Within HSE06, a defect pair of F on the O site and Y on the Hf site (F_O–Y_Hf) in o-hafnium oxide (Pca2₁, #29) (charge +1, spin 1/2, on the O site with 3 Hf at a mean 2.10 Å, about C1 symmetry, nucleus: Hf with 7 O at 2.09 to 2.23 Å, 2.12 Å from the atom with the most spin) (remark: the electron may be partly the host's own; the isotropic part lacks core polarization) is found to have a smallest-magnitude principal value of the ¹⁷⁷Hf hyperfine tensor of -18.0 MHz, a principal component of A(¹⁷⁷Hf) with the second-largest magnitude of -18.3 MHz and a hafnium-177 hyperfine interaction tensor eigenvalue farthest from zero of -20.2 MHz.